DFT results

r2SCAN molecular dynamics predicts that the recoil ejection of Mg from the surface of MgO(100) after 2.8 per nm² O-to-2 Cl replacements on the bare surface (surface-normal outward recoil, E<sub>r</sub> = 11.14 eV, Mg with 1 Mg-O / 3 Mg-Cl bonds to the surface, 0.40 Å below the topmost atom, lateral cell 1.41 nm², 0 K, one trajectory) has a magnetic moment within the Mg's atomic spheres (at 5.77 fs) of 0.00 μB, a magnetic moment within the Mg's atomic spheres (at 11.7 fs) of 0.00 μB, a magnetic moment within the Mg's atomic spheres (at 16.88 fs) of 0.00 μB, a magnetic moment within the Mg's atomic spheres (at 23.71 fs) of 0.00 μB, a magnetic moment within the Mg's atomic spheres (at 31.72 fs) of 0.00 μB and a magnetic moment within the Mg's atomic spheres (at 39.74 fs) of 0.18 μB.